DFT results

With r2SCAN molecular dynamics, we obtain for the recoil ejection of F from the surface of clean Mo(110) + 1.2 F/nm² (outermost F atom with 3 F-Mo bonds to the surface, 5.442 eV recoil along the outward surface normal, 0.84 nm² cell, 0 K, single trajectory) (remark: the fragment may still share charge with the slab where its flight was stopped) a site-projected magnetic moment of the F (atomic spheres) at 7.44 fs of 0.00 μB, a site-projected magnetic moment of the F (atomic spheres) at 15.84 fs of 0.00 μB, a site-projected magnetic moment of the F (atomic spheres) at 24.03 fs of 0.00 μB, a site-projected magnetic moment of the F (atomic spheres) at 35.73 fs of 0.00 μB, a site-projected magnetic moment of the F (atomic spheres) at 49.63 fs of 0.38 μB and a site-projected magnetic moment of the F (atomic spheres) at 62.33 fs of 0.45 μB.